Calculated properties

Cl at the Mo/β-Si₃N₄ coincidence phase boundary, (110) plane of Mo against (0001) plane of β-Si₃N₄, 1 solute per 1.05 nm², 15:2 surface unit cell match, twist angle 19.5°, Si₃N₄ strain 3.6% and 1.5% by DFT (PBEsol) (remark: the same calculation in r2SCAN missed its lab check; an idealized interface, with no sites tried inside the Si3N4; the fracture surfaces are metastable; includes a transfer of charge that parted faces wouldn't have) -> Rice-Wang change in work of separation per solute atom, solute on the Si₃N₄ fracture surface (negative if embrittling) -2.55 eV
Pt at the (10-12)[1-210] symmetric tilt grain boundary in hcp Ru, one solute atom per 0.69 nm² by RPBE (remark: only its sign in r2SCAN was checked against measurements) -> Rice-Wang embrittlement energy per solute atom, signed negative for embrittlers and positive for cohesion enhancers, solute not redistributed after cleavage -0.25 eV
Al at the Σ9 (114)[1-10] symmetric tilt grain boundary in bcc Mo, one solute atom per 0.84 nm² by RPBE (remark: only its sign in r2SCAN was checked against measurements) -> Rice-Wang embrittlement energy per solute atom, signed negative for embrittlers and positive for cohesion enhancers, solute not redistributed after cleavage -0.66 eV
Co_Ni substitutional defect at the (110) twin boundary in MnP-type NiSi, one impurity atom per 0.68 nm² by RPBE (remark: not checked against measurements; the fracture surfaces are metastable) -> effect of solute on work of separation, per solute atom, Rice-Wang (positive = cohesion-enhancing, negative = embrittling), ground-state solute site on either fracture surface 0.09 eV
Th impurity at the Σ5 (210)[001] symmetric tilt grain boundary in face-centered cubic Ir, one impurity atom per 0.83 nm² by DFT (r2SCAN) (remark: only its sign was checked against measurements; the fracture surfaces are metastable) -> effect of solute on work of separation, per solute atom, Rice-Wang (positive = cohesion-enhancing, negative = embrittling), ground-state solute site on either fracture surface -2.45 eV, change in the Griffith work of interfacial separation due to the solute (most stable site on either fracture surface) -0.47 J m⁻²
Ni impurity at the Σ5 (310)[001] symmetric tilt grain boundary in face-centered cubic Cu, one impurity atom per 0.81 nm² by RPBE (remark: only its sign in r2SCAN was checked against measurements) -> effect of solute on work of separation, per solute atom, Rice-Wang (positive = cohesion-enhancing, negative = embrittling), ground-state solute site on either fracture surface -0.01 eV
Sn at the Σ3 (112)[1-10] symmetric tilt grain boundary in fcc Rh, one solute atom per 0.71 nm² by RPBE (remark: only its sign in r2SCAN was checked against measurements) -> effect of solute on work of separation, per solute atom, Rice-Wang (positive = cohesion-enhancing, negative = embrittling), ground-state solute site on either fracture surface -1.22 eV
Cu at the coincidence interface of Al(111) with Al2-terminated α-Al2O3(0001), 1 solute per 0.83 nm², 3:1 surface unit cell match, twist angle 30°, Al₂O₃ strain 2.8% and 2.8% by DFT (PBEsol) (remark: the same calculation in r2SCAN missed its lab check; an idealized interface, with no sites tried inside the Al2O3; the interface's composition is only metastable; the fracture surfaces are metastable; the conductor would break within itself first) -> Rice-Wang change in work of separation per solute atom, solute on the Al₂O₃ fracture surface (negative if embrittling) 0.52 eV
interstitial B solute at the symmetric tilt grain boundary of C11b WSi₂ with boundary plane (114) and tilt axis [11̄0], one impurity atom per 0.82 nm² by DFT (r2SCAN) (remark: not checked against measurements) -> Rice-Wang embrittlement energy per solute atom, signed negative for embrittlers and positive for cohesion enhancers, solute not redistributed after cleavage -0.65 eV, ΔW_sep (solute at its as-cleaved surface site) -0.13 J m⁻², free-surface segregation energy from an interstitial site in bulk WSi₂ (negative if bound), solute left where the cleavage finds it -2.89 eV
Ni-site S at the [11̄0] symmetric tilt Σ3 (111) grain boundary in CsCl-type NiAl, one impurity atom per 0.57 nm² by DFT (PBEsol) (remark: not checked against measurements) -> effect of solute on work of separation, per solute atom, Rice-Wang (positive = cohesion-enhancing, negative = embrittling), ground-state solute site on either fracture surface -3.06 eV
Hf at the coincidence interface of Cu(111) with N-terminated TiN(111), one solute atom per 0.66 nm², matched at 4:3 surface cells, rotated by 30°, TiN strained by -2.4% and -2.4% by RPBE (remark: the same calculation in r2SCAN missed its lab check; an idealized interface, with no sites tried inside the TiN; the two sides sheared, so it depends on the coverage) -> free-surface minus interface segregation energy per solute atom (Rice-Wang, negative = embrittling), with the solute on the Cu fracture surface 2.70 eV
interstitial O at the coincidence interface of NiAl(110) with bcc Ta(110), one solute atom per 0.70 nm², matched at 2:3 surface cells, rotated by 0°, Ta strained by 0.1% and 0.1% by RPBE (remark: the same calculation in r2SCAN missed its lab check; an idealized interface, with no sites tried inside the Ta; the conductor would break within itself first) -> free-surface minus interface segregation energy per solute atom (Rice-Wang, negative = embrittling), with the solute on the Ta fracture surface -1.01 eV
sulfur on Al sites in the RuAl(110) / Ta-terminated WC-type TaN(0001) coincidence interface, 1 solute per 1.51 nm², 6:10 surface unit cell match, twist angle 24.7°, TaN strain 1.6% and -0.5% by DFT (r2SCAN) (remark: this method missed its lab check; an idealized interface, with no sites tried inside the TaN; the host has moments that may be an artifact; may not be fully relaxed; the conductor would break within itself first) -> Rice-Wang change in work of separation per solute atom, solute on the TaN fracture surface (negative if embrittling) -1.04 eV, segregation-induced change in W_sep per unit area (solute staying on the TaN fracture surface) -0.11 J m⁻²
Al_Ni substitution at the CSL Σ5 (310)[001] symmetric tilt boundary in CaF2-structured NiSi₂, one impurity atom per 0.92 nm² by RPBE (remark: not checked against measurements; the fracture surfaces are metastable; the cut leaves faces that lie above the crystal's plain ones) -> effect of solute on work of separation, per solute atom, Rice-Wang (positive = cohesion-enhancing, negative = embrittling), ground-state solute site on either fracture surface -0.67 eV
theta-phase CuAl₂, (101)[010] symmetric tilt GB, Ru on Cu site, one impurity atom per 0.92 nm² by DFT (PBEsol) (remark: not checked against measurements; a lower structure of the clean boundary exists) -> effect of solute on work of separation, per solute atom, Rice-Wang (positive = cohesion-enhancing, negative = embrittling), ground-state solute site on either fracture surface 0.34 eV
P substituting for Ru at the Σ3 (111)[1-10] symmetric tilt grain boundary in CsCl-type RuAl, one solute atom per 0.62 nm² by RPBE (remark: not checked against measurements; the fracture surfaces are metastable) -> effect of solute on work of separation, per solute atom, Rice-Wang (positive = cohesion-enhancing, negative = embrittling), ground-state solute site on either fracture surface -1.50 eV